Simulation summary

Compound, Symmetry, Case, Theory, Remark, Result
Zr3Pt, Pm-3n, on the lattice of Ti3Pt, r2SCAN, "doubtful: the average over energy may be far from the value at the Fermi level itself, and can even change the other way", density of states within about 0.2 eV of the Fermi level 0.920 states/eV per atom
Rh3Pt, I4/mmm, -, PBEsol, -, resistivity at 300 K 5.7 μΩ cm
ordered Hf0.8Zr0.2, I4/m, on the lattice of Sc4Zr, LDA, -, calculated band gap 0.00 eV
HfZrPtSe6, Cm, -, evGW0@r2SCAN, -, calculated band gap 1.38 eV
Hf2CrN, P63/mmc, -, LDA, not the ground state, net magnetic moment 0.36 μB per atom
ScGaAlN3, P-3m1, -, PET-OMAD-S (machine-learned potential), without LO-TO splitting, highest zone-center phonon frequency 726 cm⁻¹
Mg2Be3S4Se, Imm2, -, PBEsol, -, bulk modulus 75 GPa
InAl2Sb3, Pmn21, -, r2SCAN, -, transverse speed of sound in a polycrystal 2.472 km/s; elastic Debye temperature 259.6 K